- tetragonal ZrTi2Pd5 (P4mm, no. 99): PBEsol volume 15.8 Å³ per atom
- tetragonal W2Ir4CuNi (P4/nmm, no. 129), (001) biaxial strain, ε_∥ = +3%, ε_⊥ = 0: PET-OMAD-S (machine-learned potential) energy relative to the unstrained cell 46.99 meV/atom, mean in-plane stress, positive in tension 17.33 GPa
- Ti4Pt5Pd (P4/mmm): r2SCAN density 13.87 g/cm³, mean distance to the nearest neighbour 2.743 Å, lattice constant a 2.805 Å, lattice constant c 19.37 Å, mean distance from the Ti site to its 12 nearest neighbours 2.771 Å
- trigonal PtAgB2F8 (P-3m1, no. 164): mBEEF density of states within about 0.4 eV of the Fermi level 0.494 states/eV per atom
- orthorhombic Co6Sn5Al (Cmmm, no. 65), magnetic moments reversed on every other (001) plane: r2SCAN+rVV10 net moment 0.00 μB per atom
- antiperovskite Ni3GaC: HSE06 Poisson's ratio (Hill average) 0.356, longitudinal speed of sound in a polycrystal 6.161 km/s, transverse speed of sound in a polycrystal 2.911 km/s, elastic Debye temperature 446.3 K
- Rb2MoOCl5 (I4mm), +2% biaxial strain in the (110) plane: DD-r2SCANH largest spin moment on one atom 0.942 μB
- tetragonal Sc6Ni2Ga3Sn (I4mm, no. 107): PBEsol density of states within about 0.4 eV of the Fermi level 0.700 states/eV per atom